crystal, symmetry, method, result
1T-TiS2, P-3m1, rVV10, density of states within about 0.2 eV of the Fermi level 0.144 states/eV per atom
Mo2Mn3Si, R-3m, PBEsol+DMFT, largest lasting moment of a d shell in the paramagnet 1.204 μB; largest instantaneous moment of a d shell 2.275 μB; mass enhancement of the quasiparticles 2.361